According to r²SCAN, Ag2PO3F (C2/c, no. 15) has a bulk elastic modulus of 56 GPa.
According to r²SCAN, HfTaC2 (R-3m) has a bulk elastic modulus of 294 GPa.
According to r²SCAN, elpasolite Rb2NaYF6 (Fm-3m) has a bulk elastic modulus of 41 GPa.
According to r²SCAN, Zn2SnGeP4 (I-4, no. 82) has a bulk elastic modulus of 79 GPa.
According to r2SCAN+U, Mg4VO5 (I4/mmm, no. 139) has a bulk elastic modulus of 171 GPa.
At the r²SCAN level, Na4LiF5 (Immm, no. 71) shows a bulk elastic modulus of 57 GPa.
According to r2SCAN+rVV10, BaCdS2 (Pnma, no. 62) has a bulk elastic modulus of 47 GPa.
At the r²SCAN level, AgBr2Cl (Cm, no. 8) shows a bulk elastic modulus of 21 GPa.
At the r²SCAN level, Zr2V2C3 (C2/m, no. 12) shows a bulk elastic modulus of 207 GPa.
According to r²SCAN, Sc2Os3Ir (P6_3/mmc, no. 194) has a bulk elastic modulus of 246 GPa.
According to r2SCAN+rVV10, AlGeTe (R-3m, no. 166) has a bulk elastic modulus of 32 GPa.
At the r²SCAN level, ScFe4Si2 (Pnnm, no. 58) shows a bulk elastic modulus of 139 GPa.